First-principles data

r²SCAN with half a core hole run on amorphous oxide with a metal composition of In:Ga:Zn = 3:1:2, O atom (neighbours Zn at 2.04 Å (which has 5 O), In at 2.06 Å (6 O), In at 2.13 Å (6 O), Ga at 2.25 Å (5 O)), defect-free quenched configuration #7, spectral broadening 1 eV, measured ZnO peak used as the energy calibration standard (remark: not checked against measurements; a learned potential made the glass) finished: peak cross-section of the O K-edge absorption (1st of 4 peaks) = 0.82 Mb, peak cross-section of the O K-edge absorption (2nd of 4 peaks) = 0.89 Mb, peak cross-section of the O K-edge absorption (3rd of 4 peaks) = 0.97 Mb, peak cross-section of the O K-edge absorption (4th of 4 peaks) = 0.77 Mb
r²SCAN with a full core hole run on non-crystalline Ga-Zn oxide of metal composition Ga:Zn = 1:5, O atom (neighbours Ga at 1.80 Å (which has 3 O), Ga at 1.86 Å (4 O), Zn at 1.99 Å (4 O); 2.76 Å from the defect) at an O vacancy (charge +2; the missing O was bonded to 2 Ga and 1 Zn; nearest metals Ga at 2.1 Å, Zn at 2.6 Å, Zn at 3.0 Å, Ga at 3.3 Å and Zn at 3.4 Å), 1 eV broadening, energies calibrated against the measured ZnO peak (remark: not checked against measurements; a learned potential made the glass) finished: peak cross-section of the O K-edge absorption (1st of 2 peaks) = 0.70 Mb, peak cross-section of the O K-edge absorption (2nd of 2 peaks) = 1.06 Mb
r²SCAN with a full core hole run on amorphous In-Zn oxide (In:Zn = 1:2), O atom (of a hydroxyl; neighbours Zn at 2.05 Å (which has 4 O), Zn at 2.12 Å (4 O), In at 2.25 Å (6 O); H at 0.971 Å; 0.97 Å from the defect) at interstitial H (charge +1; as a hydroxyl; nearest metals Zn at 2.4 Å, Zn at 2.5 Å, In at 2.7 Å, In at 2.7 Å and Zn at 3.0 Å), 1 eV broadening, energy scale calibrated to ZnO's measured peak (remark: not checked against measurements; a learned potential made the glass) finished: peak cross-section of the O K-edge absorption (1st of 3 peaks) = 1.59 Mb, peak cross-section of the O K-edge absorption (2nd of 3 peaks) = 0.81 Mb, peak cross-section of the O K-edge absorption (3rd of 3 peaks) = 0.48 Mb
r²SCAN with half a core hole run on amorphous oxide with a metal composition of In:Ga:Zn = 1:3:2, O atom (neighbours Ga at 1.92 Å (which has 4 O), Ga at 2.02 Å (4 O), Zn at 2.04 Å (4 O), Zn at 2.14 Å (4 O)), defect-free quenched configuration #8, spectral broadening 1 eV, measured ZnO peak used as the energy calibration standard (remark: not checked against measurements; a learned potential made the glass) finished: peak cross-section of the O K-edge absorption (1st of 2 peaks) = 1.65 Mb, peak cross-section of the O K-edge absorption (2nd of 2 peaks) = 0.46 Mb
r²SCAN with a full core hole run on non-crystalline In-Zn oxide of metal composition In:Zn = 2:1, O atom (neighbours In at 2.09 Å (which has 5 O), In at 2.10 Å (5 O), Zn at 2.11 Å (5 O), In at 2.20 Å (5 O)), defect-free quenched configuration #3, spectral broadening 1 eV, measured ZnO peak used as the energy calibration standard (remark: not checked against measurements; a learned potential made the glass) finished: peak cross-section of the O K-edge absorption (1st of 3 peaks) = 0.91 Mb, peak cross-section of the O K-edge absorption (2nd of 3 peaks) = 1.11 Mb, peak cross-section of the O K-edge absorption (3rd of 3 peaks) = 0.42 Mb
r²SCAN with a full core hole run on amorphous InGaZnO4 (cooled at 270 K/ps), O atom (neighbours Ga at 1.88 Å (which has 4 O), Zn at 1.98 Å (4 O), In at 2.11 Å (5 O)), defect-free, quenched sample 7, 1 eV broadening, energy scale calibrated to ZnO's measured peak (remark: not checked against measurements; a learned potential made the glass) finished: peak cross-section of the O K-edge absorption (1st of 4 peaks) = 0.87 Mb, peak cross-section of the O K-edge absorption (2nd of 4 peaks) = 0.86 Mb, peak cross-section of the O K-edge absorption (3rd of 4 peaks) = 0.81 Mb, peak cross-section of the O K-edge absorption (4th of 4 peaks) = 0.38 Mb
LAK with a full core hole on r²SCAN geometries run on amorphous oxide with a metal composition of In:Ga:Zn = 2:3:1, O atom (neighbours Zn at 1.89 Å (which has 4 O), Ga at 2.06 Å (5 O), In at 2.12 Å (6 O), In at 2.14 Å (6 O)), no defects, quench no. 1, restructured to lower energy, spectral broadening 1 eV, energy calibration based on the experimental peak position of ZnO (remark: not checked against measurements; a learned potential made the glass) finished: peak cross-section of the O K-edge absorption (1st of 4 peaks) = 1.00 Mb, peak cross-section of the O K-edge absorption (2nd of 4 peaks) = 0.73 Mb, peak cross-section of the O K-edge absorption (3rd of 4 peaks) = 0.77 Mb, peak cross-section of the O K-edge absorption (4th of 4 peaks) = 0.64 Mb
r²SCAN with half a core hole run on non-crystalline In-Ga oxide of metal composition In:Ga = 1:5, mean spectrum of 8 random O atoms, defect-free quenched configuration #3, spectral broadening 1 eV, measured ZnO peak used as the energy calibration standard (remark: not checked against measurements; a learned potential made the glass) finished: peak cross-section of the O K-edge absorption (1st of 2 peaks) = 1.04 Mb, peak cross-section of the O K-edge absorption (2nd of 2 peaks) = 1.03 Mb
LAK with a full core hole on r²SCAN geometries run on amorphous In-Ga-Zn oxide (In:Ga:Zn = 2:1:3), O atom (neighbours Zn at 1.90 Å (which has 4 O), Zn at 1.99 Å (5 O), In at 2.18 Å (5 O), Ga at 2.19 Å (5 O)), defect-free, quenched sample 2, 1 eV broadening, energy scale calibrated to ZnO's measured peak (remark: not checked against measurements; a learned potential made the glass) finished: peak cross-section of the O K-edge absorption (1st of 2 peaks) = 1.10 Mb, peak cross-section of the O K-edge absorption (2nd of 2 peaks) = 0.81 Mb
r²SCAN with half a core hole run on non-crystalline Ga-Zn oxide of metal composition Ga:Zn = 1:2, O atom (of a hydroxyl; neighbours Zn at 1.97 Å (which has 4 O), Zn at 2.07 Å (4 O), Zn at 2.08 Å (4 O); H at 0.973 Å; 0.97 Å from the defect) at interstitial H (charge +1; as a hydroxyl; nearest metals Zn at 2.5 Å, Zn at 2.5 Å, Zn at 2.5 Å, Zn at 2.8 Å and Zn at 2.8 Å), 1 eV broadening, energies calibrated against the measured ZnO peak (remark: not checked against measurements; a learned potential made the glass) finished: peak cross-section of the O K-edge absorption (1st of 3 peaks) = 1.33 Mb, peak cross-section of the O K-edge absorption (2nd of 3 peaks) = 1.49 Mb, peak cross-section of the O K-edge absorption (3rd of 3 peaks) = 0.56 Mb
LAK with a full core hole on r²SCAN geometries run on non-crystalline Ga-Zn oxide of metal composition Ga:Zn = 5:1, O atom (neighbours Ga at 1.83 Å (which has 4 O), Zn at 1.91 Å (4 O), Ga at 1.91 Å (5 O)), defect-free quenched configuration #3, spectral broadening 1 eV, measured ZnO peak used as the energy calibration standard (remark: not checked against measurements; a learned potential made the glass) finished: peak cross-section of the O K-edge absorption (1st of 3 peaks) = 0.97 Mb, peak cross-section of the O K-edge absorption (2nd of 3 peaks) = 0.56 Mb, peak cross-section of the O K-edge absorption (3rd of 3 peaks) = 0.47 Mb
r²SCAN with half a core hole run on non-crystalline In-Zn oxide of metal composition In:Zn = 1:1, O atom (neighbours Zn at 1.94 Å (which has 4 O), Zn at 2.04 Å (4 O), In at 2.17 Å (6 O), In at 2.45 Å (4 O); 3.85 Å from the defect) at an O vacancy (charge 0; the missing O was bonded to 1 In and 2 Zn; nearest metals Zn at 1.7 Å, In at 1.8 Å, Zn at 2.3 Å, Zn at 3.4 Å and Zn at 3.5 Å), 1 eV broadening, energies calibrated against the measured ZnO peak (remark: not checked against measurements; a learned potential made the glass; the structure isn't a minimum in HSE06) finished: peak cross-section of the O K-edge absorption (1st of 3 peaks) = 0.99 Mb, peak cross-section of the O K-edge absorption (2nd of 3 peaks) = 0.98 Mb, peak cross-section of the O K-edge absorption (3rd of 3 peaks) = 0.43 Mb